Computed values

## clean Cu(111), bis(ethylcyclopentadienyl)ruthenium adsorbed on a full inhibitor layer of aniline (bound by aniline → C6H6N* + ½ H2; 5.4 per nm²), less one molecule per cell,, 1.48 nm² cell
r²SCAN+rVV10 results
shortest distance from the molecule's H to an inhibitor's C: 2.58 Å
height of the precursor's Ru above the undisturbed layer's top heavy atom: 3.2 Å
net Bader charge of the adsorbed molecule: 0.01 e